Relaxed structures from a DFT study of the reaction SiH2Cl2* → SiHCl2* + H* on Si-terminated TaSi2(10-12) precovered with 9.2 Cl per nm²

They can include metastable forms and reference structures, such as a clean host or a free molecule. Learned potentials proposed many of the starting structures, and made any amorphous part.

A slab (Cl14Si60Ta27), relaxed in rev-vdW-DF2 with the first 45 atoms held:
101
Lattice="14.3049 0 0 -4.6427 10.6756 0 0 0 25" pbc="T T F"
Si 10.787 1.638 6
Si 6.519 2.264 6.038
Si -0.298 5.197 6
Si 9.74 5.822 6.038
Si 2.923 8.755 6
Si -1.344 9.381 6.038
Si 13.721 0.529 6.488
Si 2.636 4.087 6.488
Si 5.857 7.646 6.488
Ta 8.317 0.564 6.88
Si 4.068 1.101 6.86
Ta 11.538 4.123 6.88
Si 7.289 4.66 6.86
Ta 0.454 7.681 6.88
Si 10.509 8.218 6.86
Ta 0.257 3.004 7.31
Ta 3.478 6.563 7.31
Ta 6.698 10.121 7.31
Ta 1.67 0.107 7.74
Ta 4.891 3.665 7.74
Ta 8.112 7.224 7.74
Si 9.069 3.049 7.759
Si -2.015 6.607 7.759
Si 1.205 10.166 7.759
Si 12.182 1.921 8.132
Si 1.098 5.48 8.132
Si 4.319 9.038 8.132
Si 6.761 2.045 8.581
Si 2.493 2.671 8.62
Si 9.981 5.604 8.581
Si 5.714 6.229 8.62
Si -1.103 9.162 8.581
Si 8.935 9.788 8.62
Si 9.695 0.936 9.069
Si -1.389 4.494 9.069
Si 1.831 8.053 9.069
Si 0.042 1.508 9.442
Si 3.263 5.067 9.442
Si 6.483 8.625 9.442
Ta 4.291 0.971 9.461
Ta 7.512 4.53 9.461
Ta 10.733 8.088 9.461
Ta 10.536 3.411 9.891
Ta -0.548 6.97 9.891
Ta 2.672 10.528 9.891
Ta 11.936 0.517 10.288
Si 5.008 3.44 10.318
Ta 0.87 4.081 10.344
Si 8.295 7.008 10.328
Ta 4.085 7.642 10.273
Si -2.81 10.554 10.307
Si 8.128 2.323 10.681
Si 11.393 5.881 10.689
Si 0.318 9.424 10.707
Si 1.683 6.634 11.133
Si 9.138 9.546 11.102
Si 2.633 2.428 11.235
Si 12.811 3.109 11.227
Si 5.914 6.007 11.207
Si 4.95 10.218 11.319
Si 5.656 1.376 11.675
Si -2.142 8.438 11.713
Si 8.851 4.939 11.765
Ta 0.253 1.298 11.967
Si 10.222 1.915 12.037
Ta 3.464 4.985 12.021
Ta 6.774 8.518 12.025
Si -0.741 5.493 12.171
Si 2.502 9.104 12.187
Ta 3.327 0.203 12.424
Ta 6.499 3.794 12.383
Ta 9.818 7.336 12.425
Ta 7.87 0.928 12.85
Ta 11.129 4.434 12.795
Si 4.281 7.594 12.819
Ta 0.159 7.956 12.849
Si 12.236 1.761 13.155
Si 4.081 2.709 13.163
Si 7.396 6.368 13.241
Si -3.718 9.754 13.17
Si 1.166 4.609 13.38
Si 8.808 3.22 13.636
Si 8.214 10.201 13.624
Si 0.898 10.368 13.626
Si -2.194 6.748 13.69
Si 2.353 6.771 13.888
Cl 0.911 2.428 14.08
Si 5.713 8.868 14.268
Cl 6.104 5.087 14.599
Cl 9.33 0.029 14.84
Cl 8.949 6.675 14.81
Cl -2.328 10.275 14.801
Cl 12.086 3.272 14.851
Cl 6.403 1.113 15.073
Cl 0.49 8.802 15.299
Cl 0.475 5.045 15.388
Cl 8.877 3.436 15.734
Cl 8.473 10.334 15.736
Cl -2.292 6.889 15.786
Cl 3.072 6.722 15.856
Cl 6.006 8.123 16.158
